formula; space group; theory; incompressibility [GPa]
BaSr3Cl4Br4; I4mm; PET-OMAD-S (machine-learned potential); 33
Ti4N2AsSb; P-6m2; PBEsol; 174
In2GaAl2P5; R3m; GFN1-xTB (tight binding); 70
ordered Ta0.75Nb0.25; Fm-3m; PBEsol; 202
HInS2; R3m; MACE-MPA-0 (machine-learned potential); 32
V2Ni; Fmmm; PET-OMat-S (machine-learned potential); 188
ordered Mg1.5Zn0.5Cu; Cmmm; PET-OMat-S (machine-learned potential); 62
RbCs2As; Fm-3m; PBEsol; 13